Computed values

| Formula | Symmetry | Method | Refractive index at 589 nm at 29° to the c axis | n(589 nm) at 29° from the a axis | n (E ∥ b, λ = 589 nm) |
|---|---|---|---|---|---|
| Ag2O3Se | P21/c | r2SCAN shifted to the HSE06 gap | 2.10 | 2.18 | 2.19 |